According to DFT-PBEsol, the (11-20) face of Ag3Al intermetallic (P-6m2) (8.7 Å film) has an E_surf of 1.22 J/m2.
According to hybrid DFT (HSE06), a (110) film of Cr4Al (about 9 Å thick ({310} on the underlying cubic axes), with Mo for the outermost Cr) has a calculated band gap Eg of 0.00 eV.